Calculated properties

| formula | symmetry | system | theory | remark | result |
|---|---|---|---|---|---|
| SrMgSbF | P4/nmm | V_Sr | HSE06 | - | (0/-1) defect level above the top of the valence band 0.03 eV; (0/-1) defect level below the bottom of the conduction band 1.65 eV; (-1/-2) defect level above the top of the valence band 0.13 eV; (-1/-2) defect level below the bottom of the conduction band 1.56 eV |
| Ca3Si8P14 | P2_1/c | V_Ca, site 4e at 0.33 0.15 0.83 | r2SCAN with HSE06 band edges | further charges may be stable | E_ZPL (electron capture, initial charge -1) 1.01 eV; relaxation energy for electron capture in charge state -1 0.12 eV; average vibrational quantum for electron capture by a centre of charge -1 31 meV; S (Huang–Rhys, lower bound) for e⁻ capture at q = -1 4.0; classical ΔE_b for nonradiative electron capture at charge -1 1.60 eV; PL peak position for radiative electron capture by the -1 charge state 0.89 eV |
| dolomite-type MgSn(BO3)2(0001) surface | - | half a layer of Mg termination above BO3 | r2SCAN | - | γ_surf 1.30 J/m2 |
| orthorhombic SiAs2 | - | S_As, site 4h at 0.05 0.89 0.5, in the growth that favours it most | r2SCAN+rVV10 with HSE06 band edges | further charges may be stable | formation energy for E_F in the middle of the band gap 1.06 eV |
| CdInPSe | R3m | P_Se, in the growth that favours it most | r2SCAN+rVV10 with HSE06 band edges | - | formation energy in the +1 charge state with the Fermi level at the valence band maximum 1.34 eV; formation energy in the 0 charge state with the Fermi level at the valence band maximum 1.25 eV; formation energy in the -1 charge state with the Fermi level at the valence band maximum 1.29 eV |
| NbAu2(0001) surface | P6/mmm | half a layer of Nb termination above 2 Au | r2SCAN | - | isotropic surface stress f (tensile positive) 2.1 N/m |
| La3Y13O24(21-1) surface | C2 | 3 O termination above 6 O, from the bulk band edges | r2SCAN | - | electron affinity (EA) 1.56 eV |
| CuCrSe2(10-11) surface | R3m | Se termination above Cu, from the bulk band edges | r2SCAN | - | electron affinity (EA) 4.88 eV |
| alpha-Al2O3 | R-3c | N_O–C_Al center | r2SCAN | C_Al–N_O(+4) has rearranged away from the named sites | metastable (+4/+3) defect level above the top of the valence band 0.82 eV |
| Nb2RuPtSn2(101) surface | I-42d | half a layer of NbSn termination above Pt, NbSn and Ru, from the bulk band edges | r2SCAN | - | electron affinity (EA) 3.90 eV |
| Ba2Cd(HPO4)2(H2PO4)2(001) surface | P2_1/c | O termination above O, Ba (out of BaO) and O, from the bulk band edges | r2SCAN | - | electron affinity (EA) 1.27 eV |
| beta-Mg2Si | - | Li_Mg, in the growth that favours it most | r2SCAN with HSE06 band edges | - | formation energy for E_F in the middle of the band gap 0.21 eV |